Calculated properties

## Al2GaSb3(010) surface in Imm2, No. 44, 13.2-Å-thick slab
DFT (PBE) results
ionisation energy: 4.70 eV

## VTaP2(010) surface in Imm2, No. 44, 9.9-Å-thick slab
DFT (r2SCAN) results
calculated band-gap energy: 0.00 eV

## GeSi5N8 in I-4, No. 82, S_N defect (next to 1 Ge and 2 Si), 1-in-16 replacement
DFT (PBEsol) results
substitution energy E_sub: 4.47 eV

## Cs2BrI(110) surface in P4/mmm, No. 123, 12.4-Å-thick slab
DFT (PBE) results
ionisation energy: 5.04 eV

## AlIn2Sb3(11-20) surface in P3m1, No. 156, 4.5-Å-thick slab
DFT (PBE) results
remark: doubtful: it includes the strain energy of another functional's geometry
surface energy: 0.35 J/m2

## AlInNSb(11-20) surface in P3m1, No. 156, 9.7-Å-thick slab
r²SCAN+D3(BJ) results
DOS within ~0.2 eV of EF: 0.086 states/eV per atom

## Ge3Sn3N8 in C2, neutral N vacancy (site 2 of 4), 28-atom cell, from the pure elements
PET-OMat-S+D3(BJ) (machine-learned potential) results
energy of formation: 1.15 eV

## HfSnGe2O8 in P2, No. 3
SevenNet-l3i5 (machine-learned potential) results
shear modulus (VRH average): 87.79 GPa
Young's modulus E in the Hill approximation: 228.5 GPa
largest normal-mode wavenumber at the simulation cell's Brillouin-zone center: 736.5 cm-1
mixing enthalpy with respect to P2 SnGe3O8 and P2 SnHf3O8: 34.61 meV/atom
polycrystalline Poisson's ratio ν (Hill average): 0.301
longitudinal acoustic velocity (polycrystalline average): 6.555 km/s

## BP in P63/mmc, sheet, 3 layers
DFT-LDA results
CBM depth below vacuum: 5.29 eV

## InYN2 in P3m1, No. 156
SevenNet-0 (machine-learned potential) results
elastic tensor component C44: 40.19 GPa
largest normal-mode wavenumber at the simulation cell's Brillouin-zone center: 494.0 cm-1

## Ga6P5As in P3m1, No. 156, neutral As_P defect (site 2 of 5), simulation box of 36 atoms
DFT (PBE) results
calculated widest gap in the density of states around EF: 1.325 eV
calculated HOMO-LUMO energy gap ΔEHL: 1.325 eV

## MoTaS2Se2 in P3m1, No. 156, Te_Se defect (next to 3 Mo), 1-in-8 replacement
DFT (PBE) results
DOS within ~0.4 eV of EF: 0.354 states/eV per atom

## TiRuO4 in Cmmm, (100) surface, 6.5 Å film
DFT (PBEsol) results
work function: 5.75 eV

## CoCuAl in F-43m, (110) surface, 7.9 Å film
DFT (PBEsol) results
remark: doubtful: the cells may differ in a second way, such as a distortion that only some of them made, so their differences needn't come from the stated change
work function: 3.68 eV

## In3P2Sb in P3m1, No. 156, neutral Vac_In defect (next to 3 P and 1 Sb), +2% equibiaxial strain in (0001) ∥ cubic {111}, supercell size: 24 atoms, pure elemental reservoirs
DFT (r2SCAN) results
remark: doubtful: it includes the strain energy of another functional's geometry
energy of formation: 2.82 eV

## Ga5In3Se8 in Cm, No. 8
PBE+D3 results
remark: doubtful: it includes the strain energy of another functional's geometry
ΔEf: -0.59 eV/atom

## MnP-type palladium monosilicide(010) surface in Pnma, No. 62, 5.2-Å-thick slab
DFT (PBE) results
calculated band-gap energy: 0.00 eV
experiment: bulk PdSi (B31, Pnma): band gap 0 eV (a metal, no gap)

## WNbSi4(100) surface in C2/m, No. 12, 8.0-Å-thick slab
DFT (r2SCAN) results
DOS within ~0.2 eV of EF: 0.547 states/eV per atom

## Al2GaIn3Sb6 in P-4m2, No. 115, neutral Vac_Al defect, simulation box of 24 atoms
hybrid DFT (HSE06) results
remark: doubtful: the moment doesn't fit the electron count, so bands are partly filled on this k-mesh
net μ_spin per cell: 0.739 μ_B
highest spin magnetic moment among all atomic sites: 0.077 μ_B

## BiSnSbTe4, nanosheet
DFT (r2SCAN) results
remark: doubtful
CBM depth below vacuum: 4.29 eV

## ZrTiNbN3 in Imm2, (010) surface, 8.8 Å film
DFT (PBE) results
remark: doubtful: it includes the strain energy of another functional's geometry
surface energy: 1.18 J/m2

## B2AlP2As(11-20) surface in P3m1, No. 156, 3.5-Å-thick slab
DFT (PBE) results
CBM depth below vacuum: 4.11 eV

## N-phase sodium niobium oxide(11-20) surface, 8.2-Å-thick slab
BLYP results
remark: doubtful: it includes the strain energy of another functional's geometry
surface energy: 0.86 J/m2

## ZnCdTe2(11-20) surface in P3m1, No. 156, 9.0-Å-thick slab
PBE+D3(BJ) results
calculated minimum direct band gap: 1.949 eV